First-principles data

GGA-PBEsol run on YSc3Al2N6 in C2/m, No. 12, neutral N-site vacancy (V(N)) (next to 1 Al, 3 Sc and 2 Y), relative to the pure elements, supercell of 36 atoms finished: formation energy = 3.42 eV
r2SCAN meta-GGA run on In5S7 in C2/m, No. 12, neutral In-site vacancy (V(In)) (site 3 of 3), periodic cell with 36 atoms finished: density of states within about 0.4 eV of the Fermi level = 0.021 states/eV per atom
MACE-MPA-0 (machine-learned potential) run on HfTi3Ni4Si4 in P-43m, No. 215 finished: formation energy = -0.72 eV per atom
GGA-PBEsol run on YLu3S4Te2 in C2 (remark: doubtful: it relaxed to a cell whose proportions differ from the given one's by over 8%) finished: shear modulus (Hill average) = 26.64 GPa, Young's modulus (Hill average) = 67.86 GPa, highest zone-centre vibration of the computed cell = 326.8 cm⁻¹, energy of mixing from Lu2S2Te and Y2S2Te in the Immm structure = 1.041 meV/atom, Poisson's ratio (Hill average) = 0.274, longitudinal speed of sound in a polycrystal = 3.782 km/s
r2SCAN meta-GGA run on CdHg2S3 in Cc, No. 9 finished: computed band gap = 0.33 eV
HLE17 run on Fe4Pt2Pd3 (100) surface in C2/m, No. 12, 8.0 Å thin film finished: net magnetic moment = 1.57 μB per atom
HSE06 hybrid DFT run on MnZnFe4O8 in F-43m, No. 216, neutral O-site vacancy (V(O)) (next to 3 Fe and 1 Mn), periodic cell with 28 atoms finished: net spin moment of the cell = 18 μB, largest spin moment on one atom = 4.240 μB
vdW-DF run on Zr2Pt2AlBi in I-42d, No. 122 (remark: doubtful: it includes the strain energy of another functional's geometry) finished: formation energy = -0.86 eV per atom